DFT results

With r2SCAN, we obtain for an O atom (bonded to 3 Ga; 2.60 Å from the defect) at interstitial H (charge -1; as a hydroxyl; nearest metals Zn at 2.5 Å, Ga at 2.6 Å, In at 2.7 Å, Zn at 2.8 Å and Ga at 3.0 Å) in amorphous InGaZnO4 of low density (5.53 g/cm³) (remark: such values missed their lab check; a learned potential made the glass; the structure isn't a minimum in HSE06; metals trap two of the electrons, and in HSE06 such forms are almost never as stable as charge +1; includes a lasting rearrangement of the glass) a ¹⁷O C_Q of 4.57 MHz and an EFG tensor asymmetry of 0.81.